Nb (single atom) / free-standing pristine 1L 1H-MoTe2, where it lands, in a periodic sheet of 63 atoms
functional: r2SCAN+rVV10
E_HOMO − E_vac (atom side): -4.08 eV
LUMO energy relative to the vacuum level on the atom's side: -3.59 eV

single Nb atom on freestanding 1T-HfSe2 monolayer with one Se vacancy in the top Se layer, where it lands from above, in a periodic sheet of 47 atoms
functional: HSE06+rVV10 on r2SCAN+rVV10 geometries
E_HOMO − E_vac (atom side): -5.34 eV
LUMO energy relative to the vacuum level on the atom's side: -4.53 eV

one Li atom adsorbed on 4% biaxially tensile-strained free-standing pristine monolayer h-BN, where it lands, in a periodic sheet of 72 atoms
functional: HSE06+rVV10 on r2SCAN+rVV10 geometries
E_HOMO − E_vac (atom side): -3.05 eV
LUMO energy relative to the vacuum level on the atom's side: -1.74 eV

Al adatom on free-standing 1L 1H-WSe2 with a WSe6 nanopore (one W and all six Se bonded to it absent), where it lands, in a periodic sheet of 74 atoms
functional: HSE06+rVV10 on r2SCAN+rVV10 geometries
E_HOMO − E_vac (atom side): -5.51 eV
LUMO energy relative to the vacuum level on the atom's side: -5.06 eV

one Bi atom on a free-standing trigonal-prismatic (1H) WS2 monolayer missing one S atom from its upper face, where it lands from above, in a periodic sheet of 80 atoms
functional: HSE06+rVV10 on r2SCAN+rVV10 geometries
E_HOMO − E_vac (atom side): -5.81 eV
LUMO energy relative to the vacuum level on the atom's side: -5.15 eV

single Rh atom on freestanding 1T-PtSe2 monolayer with one Se vacancy in the top Se layer, where it lands from above, in a periodic sheet of 47 atoms
functional: HSE06+rVV10 on r2SCAN+rVV10 geometries
E_HOMO − E_vac (atom side): -6.04 eV
LUMO energy relative to the vacuum level on the atom's side: -4.16 eV

lone Co adatom on a suspended h-BN sheet, one layer thick, with one SW defect, where it lands from above, in a periodic sheet of 72 atoms
functional: r2SCAN+rVV10
remark: the atom heals the defect
E_HOMO − E_vac (atom side): -4.25 eV
LUMO energy relative to the vacuum level on the atom's side: -2.27 eV

single Rh atom on free-standing monolayer 1H-MoS2 with a single Mo vacancy, where it lands, in a periodic sheet of 80 atoms
functional: r2SCAN+rVV10
E_HOMO − E_vac (atom side): -5.48 eV
LUMO energy relative to the vacuum level on the atom's side: -5.01 eV

single Fe atom on freestanding 1T-HfS2 monolayer with two S vacancies at nearest sites on opposite faces, where it lands, in a periodic sheet of 46 atoms
functional: HSE06+rVV10 on r2SCAN+rVV10 geometries
E_HOMO − E_vac (atom side): -5.02 eV
LUMO energy relative to the vacuum level on the atom's side: -4.75 eV

one W atom on free-standing monolayer 1H-WSe2 with one W vacancy, where it lands from above, in a periodic sheet of 80 atoms
functional: HSE06+rVV10 on r2SCAN+rVV10 geometries
E_HOMO − E_vac (atom side): -5.56 eV
LUMO energy relative to the vacuum level on the atom's side: -3.50 eV

one Cs atom on free-standing monolayer 1H-MoS2 with a vacancy of one Mo and all its six S neighbours, where it lands, in a periodic sheet of 74 atoms
functional: HSE06+rVV10 on r2SCAN+rVV10 geometries
E_HOMO − E_vac (atom side): -5.26 eV
LUMO energy relative to the vacuum level on the atom's side: -4.52 eV

single Pt atom on freestanding 1T-ZrS2 monolayer with one S vacancy in the top S layer, where it lands from above, in a periodic sheet of 47 atoms
functional: r2SCAN+rVV10
E_HOMO − E_vac (atom side): -6.76 eV
LUMO energy relative to the vacuum level on the atom's side: -5.11 eV

one Pb atom on a free-standing trigonal-prismatic (1H) WS2 monolayer missing one S atom from its upper face, where it lands from above, in a periodic sheet of 80 atoms
functional: r2SCAN+rVV10
E_HOMO − E_vac (atom side): -5.21 eV
LUMO energy relative to the vacuum level on the atom's side: -4.61 eV

Cs (single atom) / free-standing pristine 1L 1H-MoSe2, where it lands, in a periodic sheet of 81 atoms
functional: HSE06+rVV10 on r2SCAN+rVV10 geometries
remark: the spin state depends on the k-mesh
E_HOMO − E_vac (atom side): -3.02 eV
LUMO energy relative to the vacuum level on the atom's side: -2.72 eV

single Cs atom on defective monolayer h-BN (free-standing, single B vacancy), where it lands, in a periodic sheet of 71 atoms
functional: r2SCAN+rVV10
E_HOMO − E_vac (atom side): -4.87 eV
LUMO energy relative to the vacuum level on the atom's side: -2.79 eV

one Pb atom on defect-free freestanding single-layer InSe, where it lands, in a periodic sheet of 64 atoms
functional: HSE06+rVV10 on r2SCAN+rVV10 geometries
E_HOMO − E_vac (atom side): -5.02 eV
LUMO energy relative to the vacuum level on the atom's side: -3.64 eV

Sb adatom on free-standing 1L 1H-MoS2 with a MoS6 nanopore (one Mo and all six S bonded to it absent), where it lands, in a periodic sheet of 74 atoms
functional: r2SCAN+rVV10
E_HOMO − E_vac (atom side): -5.66 eV
LUMO energy relative to the vacuum level on the atom's side: -5.48 eV

single Na atom on freestanding 1T-HfS2 monolayer with two S vacancies at nearest sites on opposite faces, where it lands, in a periodic sheet of 46 atoms
functional: HSE06+rVV10 on r2SCAN+rVV10 geometries
E_HOMO − E_vac (atom side): -4.39 eV
LUMO energy relative to the vacuum level on the atom's side: -4.11 eV

one Zn atom on a free-standing trigonal-prismatic (1H) WS2 monolayer missing one S atom from its upper face, where it lands from above, in a periodic sheet of 80 atoms
functional: r2SCAN+rVV10
E_HOMO − E_vac (atom side): -5.23 eV
LUMO energy relative to the vacuum level on the atom's side: -4.49 eV

Li single atom + 2 V_S2 (adjacent columns) in free-standing 1H-WS2 monolayer, where it lands, in a periodic sheet of 77 atoms
functional: HSE06+rVV10 on r2SCAN+rVV10 geometries
E_HOMO − E_vac (atom side): -5.34 eV
LUMO energy relative to the vacuum level on the atom's side: -4.41 eV

one Ru atom on free-standing monolayer 1H-MoS2 with two neighbouring empty S columns, where it lands, in a periodic sheet of 77 atoms
functional: HSE06+rVV10 on r2SCAN+rVV10 geometries
E_HOMO − E_vac (atom side): -5.76 eV
LUMO energy relative to the vacuum level on the atom's side: -4.85 eV

single Au atom on free-standing monolayer 1H-MoTe2 with a single Mo vacancy, where it lands, in a periodic sheet of 62 atoms
functional: r2SCAN+rVV10
E_HOMO − E_vac (atom side): -4.81 eV
LUMO energy relative to the vacuum level on the atom's side: -4.38 eV

Co (single atom) / free-standing pristine 1L 1H-WS2, where it lands, in a periodic sheet of 81 atoms
functional: r2SCAN+rVV10
E_HOMO − E_vac (atom side): -4.80 eV
LUMO energy relative to the vacuum level on the atom's side: -4.12 eV

Cr adatom on free-standing 1L 1H-WS2 with one top-face S atom exchanged for O, where it lands from above, in a periodic sheet of 81 atoms
functional: HSE06+rVV10 on r2SCAN+rVV10 geometries
E_HOMO − E_vac (atom side): -4.13 eV
LUMO energy relative to the vacuum level on the atom's side: -3.82 eV